Calculated properties

Formula & Space group & Theory & Volume [Å³ per atom] \\
\hline
AsSbSeTe$_2$ & #160 & PET-OMAD-S+D3(BJ) (machine-learned potential) & 26.0 \\